First-principles data

1. InAuSb2 (space group C2/m): r2SCAN meta-GGA (remark: doubtful) mean Fermi velocity 8.725 10⁵ m/s